cubic Nb4Ba3O12 [Im-3m, No. 229] by derived from the RPA on formation and cohesion (on r²SCAN's orbitals) -> RPA-calculated energy of formation per atom of oxygen -4.79 eV
hexagonal perovskite Nb4Ba5O15 by derived from the RPA on formation and cohesion (on r²SCAN's orbitals) -> RPA-calculated energy of formation per atom of oxygen -5.06 eV
reidite (zirconium silicate) [I4_1/a, No. 88] by derived from the RPA on formation and cohesion (on r²SCAN's orbitals) -> RPA-calculated energy of formation per atom of oxygen -5.03 eV
rutile GeO2 [P42/mnm] by derived from the RPA on formation and cohesion (on r²SCAN's orbitals) -> RPA-calculated energy of formation per atom of oxygen -2.83 eV